Relaxed structures from a DFT study of a free-standing (110) film of 8 cation layers cut from monoclinic (P21/c) ZrO2; with 4 H2O taken up on each face per 39 Å² cell

They can include metastable forms, forms that only their symmetry keeps from distorting, and reference structures, such as a clean host or a free molecule. Many lattices were held, and may come from another functional. Learned potentials proposed many of the starting structures, and made any amorphous part.

A film (16 H, 40 O and 16 Zr atoms), relaxed in r2SCAN+rVV10:
72
Lattice="5.2913 0 0 -0.8144 7.2829 0 0 0 32.5" pbc="T T F"
H 2.24 2.061 6.995
O 1.683 1.865 7.754
H 0.358 4.737 7.917
H 1.264 2.726 8.01
H 0.201 0.36 8.053
H 3.608 5.567 8.469
O 3.974 7.171 8.519
H 2.408 4.48 8.64
O 3.409 4.593 8.632
O 0.799 4.306 8.656
H 2.689 1.961 9.184
H 1.523 6.133 9.451
O 3.215 2.146 10.001
O 1.82 6.668 10.201
O 0.49 2.014 10.296
Zr 4.7 3.81 10.303
Zr 4.607 0.354 10.521
O 4.56 5.782 10.926
O 1.17 4.137 11.467
Zr 1.949 2.247 11.836
O 3.785 3.363 12.141
Zr 1.074 6.079 12.106
O 0.681 0.548 12.325
O 3.319 0.498 12.286
O 2.386 5.609 13.712
O 1.893 2.74 13.835
O -0.261 5.524 13.771
Zr 4.609 0.043 13.969
Zr 3.728 3.854 14.142
O 4.547 2.013 14.539
O 1.131 0.316 15.139
Zr 1.149 5.745 15.509
Zr 1.084 2.295 15.694
O 2.965 6.897 15.814
O -0.146 4.078 15.902
O 2.504 4.011 15.955
O 2.377 1.844 17.355
O 5.027 1.779 17.406
O 1.105 6.242 17.49
Zr 3.796 3.559 17.614
Zr 3.734 0.112 17.795
O 3.754 5.542 18.164
O 0.333 3.842 18.772
Zr 1.155 2.004 19.17
Zr 0.273 5.813 19.332
O 5.148 0.332 19.539
O 2.986 3.122 19.473
O 2.5 0.242 19.595
O 4.2 5.316 20.976
O 1.558 5.356 21.027
O 1.107 2.477 21.173
Zr 2.997 7.061 21.202
Zr 2.93 3.604 21.476
O 3.722 1.718 21.835
O 0.319 0.064 22.423
Zr 0.287 5.51 22.769
Zr 0.178 2.059 23.023
O 4.397 3.848 22.989
O 2.262 6.478 23.11
O 1.661 3.729 23.313
H 2.55 7.069 23.824
H 2.202 3.915 24.139
O 4.074 1.542 24.634
O 1.489 1.29 24.66
H 2.495 1.419 24.672
H 1.305 0.318 24.813
O 0.056 5.94 24.816
H 3.759 4.815 25.268
H 4.496 1.164 25.413
H 3.53 3.302 25.376
H 0.656 5.51 25.437
O 3.076 4.157 25.505
